Formula, Space group, Functional, Result
C9H7ClF3NO4S, P-1, r2SCAN+rVV10 shifted to the HSE06 gap, index of refraction at 51° to the a-axis for a wavelength of 589 nm 1.51; refractive index n at 40° from [010] (λ = 589 nm) 1.82; principal refractive index at 589 nm (axis inclined 36° to c) 1.91
hexagonal Sn4Mn6ZrGe2, "P6/mmm, hexagonal", r2SCAN, Sn 5p orbital occupancy per atom 2.9; Sn 5p-band center vs. EF (occupied states) -3.47 eV; Ge 4s orbital occupancy per atom 1.5; Ge 4s-band center vs. EF (occupied states) -9.28 eV; Ge 4p orbital occupancy per atom 3.2; Ge 4p-band center vs. EF (occupied states) -3.54 eV